Calculated properties

Q: What does r2SCAN meta-GGA give for Zr3Ti2Sb3As [P6_3/mcm, no. 193]?
A: The ρ is 7.44 g cm⁻³, the E_coh is 4.93 eV/atom and the total density of states (TDOS) at E_F is 0.719 per eV per atom.

Task: estimate the r2SCAN+rVV10 result for CsMgScSe2S [Cmcm, no. 63].
Answer: ρ 3.94 g cm⁻³ and E_coh 4.33 eV/atom

Q: What does r2SCAN meta-GGA give for Chevrel-phase Mo3Te4?
A: The ρ is 7.17 g cm⁻³, the signed distance to the hull of all other phases (positive above) is -42 meV/atom, the E_coh is 4.01 eV/atom and the total density of states (TDOS) at E_F is 0.31 per eV per atom.

Q: What does r2SCAN meta-GGA give for ScGa [Pm-3m, no. 221]?
A: The ρ is 5.11 g cm⁻³, the signed distance to the hull of all other phases (positive above) is 52 meV/atom, the E_coh is 4.07 eV/atom and the total density of states (TDOS) at E_F is 0.39 per eV per atom.

Q: What does r2SCAN meta-GGA give for Li2FeGaO4 [I-42m]?
A: The ρ is 3.93 g cm⁻³ and the E_coh is 4.77 eV/atom.

Q: What does r2SCAN+U give for NiTc2O5 [Cc]?
A: The ρ is 6.35 g cm⁻³.

Task: estimate the r2SCAN+rVV10 result for SnAs2Te4 [R-3m].
Answer: ρ 6.32 g cm⁻³, signed distance to the hull of all other phases (positive above) 26 meV/atom, E_coh 2.86 eV/atom and total density of states (TDOS) at E_F 0.07 per eV per atom

Q: What does r2SCAN+rVV10 give for Rb4BiAs3 [C2221]?
A: The ρ is 4.40 g cm⁻³, the signed distance to the hull of all other phases (positive above) is 11 meV/atom and the E_coh is 2.42 eV/atom.

Task: estimate the r2SCAN meta-GGA result for RbAuO2 [Cmcm, no. 63].
Answer: ρ 6.03 g cm⁻³, signed distance to the hull of all other phases (positive above) -116 meV/atom and E_coh 3.35 eV/atom
In experiments on it, the density is 6.2 g/cm³ (KCuO2 type, X-ray diffraction).

Q: What does r2SCAN meta-GGA give for CsMgH3 [Pmmn]?
A: The ρ is 3.07 g cm⁻³, the signed distance to the hull of all other phases (positive above) is -4 meV/atom and the E_coh is 2.22 eV/atom.

Task: estimate the DFT (PBE) result for MgSO4 [Pc].
Answer: ρ 1.88 g cm⁻³, signed distance to the hull of all other phases (positive above) 10 meV/atom and E_coh 4.75 eV/atom
When MgSO4 (orthorhombic) is measured, the density is 2.908 g/cm³ (calculated from X-ray cell). When MgSO4 (phase not stated) is measured, the cohesive energy is 2708.1 kJ/mol (298 K).

Q: What does DFT (PBE) give for RuIn3 [P42/mnm]?
A: The ρ is 8.00 g cm⁻³, the signed distance to the hull of all other phases (positive above) is -141 meV/atom and the E_coh is 3.57 eV/atom.

Task: estimate the r2SCAN meta-GGA result for PtTl2 [I4/mcm, no. 140].
Answer: ρ 13.90 g cm⁻³, E_coh 3.38 eV/atom and total density of states (TDOS) at E_F 0.41 per eV per atom

Task: estimate the r2SCAN meta-GGA result for ReCl4 [Pm-3m, no. 221].
Answer: ρ 5.19 g cm⁻³, E_coh 2.68 eV/atom and total density of states (TDOS) at E_F 0.83 per eV per atom

Q: What does r2SCAN meta-GGA give for Nd2O2(O2) [C2/m, no. 12]?
A: The ρ is 6.70 g cm⁻³ and the signed distance to the hull of all other phases (positive above) is -59 meV/atom.

Task: estimate the r2SCAN+U result for CsNiCoF7 [P4mm, no. 99].
Answer: ρ 4.31 g cm⁻³ and signed distance to the hull of all other phases (positive above) 70 meV/atom

Task: estimate the DFT (PBE) result for LiReO4 [Cm].
Answer: ρ 2.57 g cm⁻³, signed distance to the hull of all other phases (positive above) 21 meV/atom and E_coh 5.57 eV/atom
When LiReO4 (P-1) is measured, the density is 4.81 g/cm³.

Task: estimate the r2SCAN+rVV10 result for RbY2SbS5 [P3, no. 143].
Answer: ρ 3.81 g cm⁻³ and E_coh 4.73 eV/atom

Task: estimate the r2SCAN meta-GGA result for Dy6Nb5S16 [Cm, no. 8].
Answer: ρ 6.22 g cm⁻³, signed distance to the hull of all other phases (positive above) -15 meV/atom and total density of states (TDOS) at E_F 0.08 per eV per atom

Task: estimate the DFT (PBE) result for Er3Pd2Al3Ge [P-62m].
Answer: ρ 8.00 g cm⁻³, signed distance to the hull of all other phases (positive above) 87 meV/atom and total density of states (TDOS) at E_F 0.31 per eV per atom

Task: estimate the r2SCAN meta-GGA result for NpCuPO [P4/nmm, no. 129].
Answer: ρ 9.72 g cm⁻³, signed distance to the hull of all other phases (positive above) -30 meV/atom, E_coh 5.52 eV/atom and total density of states (TDOS) at E_F 0.05 per eV per atom

Task: estimate the DFT (PBE) result for Sc4NiAs [I422].
Answer: ρ 4.35 g cm⁻³, signed distance to the hull of all other phases (positive above) 90 meV/atom, E_coh 4.63 eV/atom and total density of states (TDOS) at E_F 1.49 per eV per atom

Task: estimate the DFT (PBEsol) result for BaNb2(CN)8 [P422, no. 89].
Answer: ρ 2.97 g cm⁻³ and total density of states (TDOS) at E_F 0.23 per eV per atom

Q: What does r2SCAN meta-GGA give for Sr3Os2Tc2O12 [Cm, no. 8]?
A: The ρ is 7.17 g cm⁻³, the E_coh is 5.62 eV/atom and the total density of states (TDOS) at E_F is 0.045 per eV per atom.